DFT results

Q: What does r2SCAN give for Pb2Si3 [R-3m]?
A: The volumetric mass density is 5.981 g cm⁻³, the avg. NN distance r_NN is 2.525 Å, the length of lattice vector a is 4.276 Å, the lattice parameter c is 52.45 Å and the mean bond length between the Pb site and its 4 nearest neighbours is 2.691 Å.

Q: What does HSE06 give for BaCaSnO4 [Cmcm]?
A: The volumetric mass density is 5.679 g cm⁻³, the avg. NN distance r_NN is 2.144 Å, the length of lattice vector a is 5.771 Å, the length of lattice vector b is 12.63 Å, the lattice parameter c is 5.779 Å and the mean bond length between the Ca site and its 9 nearest neighbours is 2.768 Å.

Q: What does r2SCAN give for ordered OsSi0.75Ge0.25 [R3]?
A: The volumetric mass density is 13.81 g cm⁻³, the avg. NN distance r_NN is 2.388 Å, the length of lattice vector a is 6.750 Å, the lattice parameter c is 8.388 Å and the mean bond length between the Os site and its 13 nearest neighbours is 2.747 Å.

Task: estimate the r2SCAN result for Ti2GeC MAX phase [P63/mmc].
Answer: volumetric mass density 5.633 g cm⁻³, avg. NN distance r_NN 2.274 Å, length of lattice vector a 3.086 Å, lattice parameter c 12.89 Å and mean bond length between the Ti site and its 3 nearest neighbours 2.122 Å
In the lab, it shows a density of 5.68 g/cm³ (theoretical density from lattice parameters) and a = 3.07, c = 12.93 Å (MAX phase).

Q: What does r2SCAN give for fluorite-type PtSn2 [Fm-3m] (-2.4% biaxial strain in the (110) plane)?
A: The volumetric mass density is 10.74 g cm⁻³, the avg. NN distance r_NN is 2.760 Å, the minimum distance from Pt to its nearest neighbors is 2.760 Å, the longest Pt bond length in the first coordination shell is 2.824 Å and the strain perpendicular to the (110) plane is 2.996 %.

Task: estimate the r2SCAN result for ZrAuZn2 [Fm-3m].
Answer: volumetric mass density 10.58 g cm⁻³, avg. NN distance r_NN 2.774 Å, length of lattice vector a 6.406 Å and mean bond length between the Zr site and its 8 nearest neighbours 2.774 Å

Q: What does r2SCAN give for InGa2P3 [Cc]?
A: The volumetric mass density is 4.379 g cm⁻³, the avg. NN distance r_NN is 2.388 Å, the length of lattice vector a is 6.854 Å, the length of lattice vector b is 11.90 Å, the lattice parameter c is 6.842 Å and the conventional unit-cell parameter β is 109.3 °.

Task: estimate the HSE06 result for Mg3O2Se [Cc].
Answer: volumetric mass density 3.310 g cm⁻³, avg. NN distance r_NN 2.066 Å, length of lattice vector a 5.998 Å, length of lattice vector b 10.84 Å, lattice parameter c 5.874 Å and conventional unit-cell parameter β 104.9 °

Task: estimate the HSE06 result for KSr2AsO [P4/mmm].
Answer: volumetric mass density 4.024 g cm⁻³, avg. NN distance r_NN 2.710 Å, length of lattice vector a 5.030 Å, lattice parameter c 4.978 Å and mean bond length between the K site and its 2 nearest neighbours 2.489 Å

Q: What does r2SCAN give for Cu3SeF2 [Immm]?
A: The volumetric mass density is 6.249 g cm⁻³, the avg. NN distance r_NN is 2.157 Å, the length of lattice vector a is 3.258 Å, the length of lattice vector b is 4.579 Å, the lattice parameter c is 10.96 Å and the mean bond length between the Cu site and its 6 nearest neighbours is 2.420 Å.

Task: estimate the r2SCAN result for CoIr5 [P4/mmm].
Answer: volumetric mass density 20.61 g cm⁻³, avg. NN distance r_NN 2.655 Å, length of lattice vector a 2.705 Å, lattice parameter c 11.23 Å and mean bond length between the Ir site and its 12 nearest neighbours 2.696 Å

Task: estimate the r2SCAN result for Ta3Ru [Immm].
Answer: volumetric mass density 15.94 g cm⁻³, avg. NN distance r_NN 2.770 Å, length of lattice vector a 3.198 Å, length of lattice vector b 4.537 Å, lattice parameter c 9.245 Å and shortest interatomic distance involving Ru 2.768 Å